At the LDA level, NbAs [P-6m2] shows an elastic stiffness constant C13 of 152.0 GPa, an elastic stiffness constant C33 of 370.7 GPa, an elastic stiffness constant C44 of 189.9 GPa, a Poisson's ratio (Voigt–Reuss–Hill average) of 0.249, an aggregate compressional wave velocity V_P of 6.323 km s⁻¹ and a S-wave velocity of the polycrystalline material of 3.657 km s⁻¹.